Computed values

According to PET-OMat-S (machine-learned potential), Ni3Sn2Bi2 (C2/m) (-0.75% biaxial strain in the (001) plane) has an energy relative to the unstrained cell of 0.786 meV/atom and a mean in-plane stress, positive in tension of -0.866 GPa. At the r2SCAN meta-GGA level, Ni₃Au₃Sn₂ (R-3m) ((11-20) in-plane biaxial strain of +1.5%) shows a volume of 16.3 Å³/atom. According to DFT (PBE), SrCdVO₄ (I4mm) has a theoretical band gap of 0.00 eV. According to DFT (PBE), berlinite aluminium phosphate ([1-100]–[11-20] shear strain: +3.6%) has a mean distance to the nearest neighbour of 1.574 Å, a shortest distance from P to its first shell of neighbours of 1.538 Å and a longest distance from P to its first shell of neighbours of 1.541 Å. According to DFT (PBEsol), Ag₃Cu₅O₄ (Cm) (remark: doubtful) has a hole mass (harmonic mean over directions) of 0.641 m_e. According to revPBE, Al₂Ni (P-3m1) has a volume of 14.0 Å³/atom. According to DFT (PBE), Co3Pd (Imm2) (spins alternating (100) planes) has a volume of 12.2 Å³/atom. According to PET-OMat-S (machine-learned potential), FeNi9 (P-6m2) has a shear modulus (Hill average) of 78.30 GPa, a Young's modulus (Hill average) of 204.9 GPa, an elastic constant C11 of 303.1 GPa, an elastic constant C12 of 136.5 GPa, an elastic constant C13 of 97.79 GPa and an elastic constant C33 of 334.2 GPa.